r2SCAN predicts that an O vacancy in amorphous In-W-Zn oxide (In:W:Zn = 3:1:2) (mean over sites) (remark: a learned potential made the glass; probably too shallow; leaves out levels buried in the valence band, so may be too shallow; some of its traps are shallow in r2SCAN, and may ionise in a larger cell) has a filled KS defect level vs. CBM, q = 0 of -1.11 eV.